Computed values

crystal  case  theory  remark  result
substrate-free Hf0.5Zr0.5O2 film with a thickness of 10 cation layers, cut parallel to the (011) plane of the polar Pca21 crystal  polar axis c, Hf and Zr in alternate planes, bare  r²SCAN+rVV10  not checked against measurements; it may have no barrier to the lower form; only metastable  spacing between cation layers 1 and 2 (counted from the polarization's positive face) 1.763 Å; spacing between cation layers 2 and 3 (counted from the polarization's positive face) 1.732 Å; spacing between cation layers 3 and 4 (counted from the polarization's positive face) 1.804 Å; spacing between cation layers 4 and 5 (counted from the polarization's positive face) 1.808 Å; spacing between cation layers 5 and 6 (counted from the polarization's positive face) 1.791 Å; spacing between cation layers 6 and 7 (counted from the polarization's positive face) 1.832 Å
a free-standing (110) film of 4 cation layers cut from tetragonal (P42/nmc) ZrO2  indexed on a 3.6 × 3.6 × 5.2 Å cell, with 2 × (O replaced by 2 F) on each face per 26 Å² cell  r²SCAN+rVV10  not checked against measurements; the film left that phase as it relaxed, and what it became depends on the search  spacing between cation layers 1 and 2 (counted from the surface, mean of both faces) 2.835 Å; spacing between cation layers 2 and 3 (counted from the surface, mean of both faces) 2.348 Å